DFT results

* monoclinic Al₂GaInN₄ (space group No. 6): PBEsol harmonic mean of the directional hole effective masses 0.550 m_0
* trigonal S₃SeTe₂Zn₆ (space group No. 156): Stillinger-Weber (force field) wavenumber of the lowest-lying optical phonon at the Brillouin zone centre (negative if imaginary) 37.22 1/cm
* monoclinic InS (indium monosulfide) (space group No. 12), +1% (001) biaxial strain, out-of-plane dimension fixed: revPBE+D3(BJ) elastic strain energy 2.187 meV per atom, mean in-plane normal stress in the tension-positive convention 1.526 GPa
* tetragonal Al₄GaP₅ (space group No. 119), under biaxial strain of +0.5% in the (001) plane: LAK computed direct band gap 2.378 eV
* Ge8SSe7 (space group Cm): rev-vdW-DF2 lattice parameter a 8.788 Å, b-axis length 7.720 Å, c-axis lattice parameter 10.92 Å, density 5.227 g/cm³, mean distance to the closest neighbouring atom 2.556 Å, lattice parameter β (conventional cell) 90.16 degrees
* PbSbAsO6 (space group P-31c), +1.2% biaxial strain in the (0001) plane: LDA electron band mass 0.37 m_0
* orthorhombic HfO₄Sn (space group No. 59): B3LYP computed E_gap 3.83 eV
* wurtzite boron phosphide, -3% [112̄0] uniaxial strain: MACE-MPA-0 (machine-learned potential) wavenumber of the lowest-lying optical phonon at the Brillouin zone centre (negative if imaginary) 189.1 1/cm
* Si5GeN8 (space group Pm), -0.75% uniaxial strain along [100]: PBEsol lattice parameter a 7.621 Å, b-axis length 2.941 Å, c-axis lattice parameter 7.706 Å, density 3.592 g/cm³, mean distance to the closest neighbouring atom 1.740 Å, shortest center-to-vertex distance in the N coordination polyhedron 1.721 Å
* elpasolite Cs₂F₆InNa: PBE0 computed E_gap 8.62 eV
* monoclinic Al₃As₄Ga (space group No. 6): HSE06 computed E_gap 1.97 eV; vs experiment: Ga0.25Al0.75As (alloy, F-43m): band gap 2.0 eV (300 K, indirect, Schottky barrier photoresponse)
* rhombohedral Cu₃ScSe₃ (space group No. 148), at 10 gigapascals: PBEsol atomic volume 16.0 Å^3/atom